DFT results

GGA-PBEsol predicts that Al2LuLaO6 [R32] has a calculated min. direct gap of 4.914 eV.

GGA-PBE gives NiAs-type titanium(II) telluride (remark: doubtful) an average Fermi velocity of 2.047 10⁵ m/s.

PBE+U gives CrRbSe2O8 [P-3m1] a ΔEf of -1.5 eV/atom.

PET-OMat-S (machine-learned potential) predicts that In3Sc2AlN6 [P31m] has a modulus of rigidity (Hill average) of 57.18 GPa, an isotropic Young's modulus in the Voigt–Reuss–Hill (VRH) scheme of 150.5 GPa, a C11 of 222.8 GPa, a C12 of 110.6 GPa, a C13 of 90.01 GPa and a C33 of 204.9 GPa.

GGA-PBEsol gives a sheet of PtSSe (remark: doubtful) an ionization potential of 6.3 eV.

GGA-PBEsol predicts that Sn3C2Ge [Imm2] has a V/N of 19 Å^3/atom.

PET-OMat-S (machine-learned potential) gives Li2H2SbCl [Pm] (under 7.5 GPa pressure) a V/N of 13 Å^3/atom.

GGA-PBE predicts that PtCo3Si4 [Amm2] has a density of states within about 0.2 eV of the Fermi energy of 0.569 states/eV per atom, a spin polarization ratio near the Fermi energy of -31.56 % and a maximum site-projected spin moment of 0.438 μ_B.

HSE06 hybrid DFT predicts that MnCs2Te2 [Ibam] (-4.5% uniaxial strain parallel to [010]) has a magnetic moment of 1.0 μB/atom.

SevenNet-l3i5 (machine-learned potential) predicts that MoCrO6 [P4mm] has a frequency of the lowest Γ-point optical mode (negative values denote imaginary frequencies) of -235.2 1/cm.

GGA-PBE predicts that ZrMoN2 [P-3m1] (+1% biaxial strain in the (11-20) plane) has a cell length a of 2.984 angstrom, a unit-cell edge length c of 5.888 angstrom, a ρ of 7.937 g/cm3, an average nearest-neighbor distance ⟨dNN⟩ of 2.235 angstrom, a distance from molybdenum to the closest atom in its first coordination shell of 2.211 angstrom and a first-shell Mo bond distance (max.) of 2.214 angstrom.

LAK gives TaFeCaPbO6 [F-43m] (under 9 GPa pressure) a density of states within about 0.2 eV of the Fermi energy of 0.534 states/eV per atom, a spin polarization ratio near the Fermi energy of -37.65 % and a maximum site-projected spin moment of 2.215 μ_B.